formula & theory & remark & result \\
\hline
AlAs/In0.1875Al0.0625Ga0.75As, pseudomorphic on In0.1875Al0.8125P(110) & HSE06 with spin–orbit coupling & - & conduction band offset ΔEc (positive if lower in AlAs) 0.122 eV; valence band offset ΔEv (positive if lower in In0.1875Al0.0625Ga0.75As) -0.629 eV; calculated band gap of AlAs 1.692 eV; calculated band gap of In0.1875Al0.0625Ga0.75As 1.185 eV \\
InAs0.875Sb0.125/Al0.4375Ga0.5625Sb on GaAs0.3125Sb0.6875(001) & HSE06 with spin–orbit coupling & - & conduction band offset ΔEc (positive if lower in InAs0.875Sb0.125) 1.180 eV; valence band offset ΔEv (positive if lower in Al0.4375Ga0.5625Sb) -0.308 eV; calculated band gap of InAs0.875Sb0.125 0.141 eV; calculated band gap of Al0.4375Ga0.5625Sb 1.012 eV \\
Ga0.5In0.5P/Ga0.5625Al0.4375As, pseudomorphic on GaAs(001) & HSE06 with spin–orbit coupling & - & conduction band offset ΔEc (positive if lower in Ga0.5In0.5P) 0.205 eV; valence band offset ΔEv (positive if lower in Ga0.5625Al0.4375As) -0.230 eV; calculated band gap of Ga0.5In0.5P 1.940 eV; calculated band gap of Ga0.5625Al0.4375As 1.916 eV \\
ZnSe0.875S0.125/GaAs, pseudomorphic on GaAs(110) & HSE06 with spin–orbit coupling & this method failed a lab check: barrier for electrons & conduction band offset ΔEc (positive if lower in ZnSe0.875S0.125) -0.044 eV \\
CdTe0.0625S0.9375/In0.3125Ga0.6875As0.9375Sb0.0625, pseudomorphic on InP(110) & HSE06 with spin–orbit coupling & this method failed a lab check: barrier for electrons & conduction band offset ΔEc (positive if lower in CdTe0.0625S0.9375) -0.063 eV \\
AlSb/Al0.125Ga0.875As0.1875Sb0.8125, pseudomorphic on AlSb(001) & HSE06 with spin–orbit coupling & - & conduction band offset ΔEc (positive if lower in AlSb) -0.703 eV; valence band offset ΔEv (positive if lower in Al0.125Ga0.875As0.1875Sb0.8125) -0.419 eV; calculated band gap of AlSb 1.543 eV; calculated band gap of Al0.125Ga0.875As0.1875Sb0.8125 0.421 eV \\
Al0.625Ga0.375As0.3125P0.6875/Ga0.375Al0.625As, pseudomorphic on AlAs0.125P0.875(001) & HSE06 with spin–orbit coupling & - & conduction band offset ΔEc (positive if lower in Al0.625Ga0.375As0.3125P0.6875) 0.085 eV; valence band offset ΔEv (positive if lower in Ga0.375Al0.625As) -0.443 eV; calculated band gap of Al0.625Ga0.375As0.3125P0.6875 2.044 eV; calculated band gap of Ga0.375Al0.625As 1.686 eV \\
Hg0.125Zn0.875S0.1875Se0.8125/GaAs, pseudomorphic on GaAs(110) & HSE06 with spin–orbit coupling & this method failed a lab check: barrier for electrons & conduction band offset ΔEc (positive if lower in Hg0.125Zn0.875S0.1875Se0.8125) 0.191 eV \\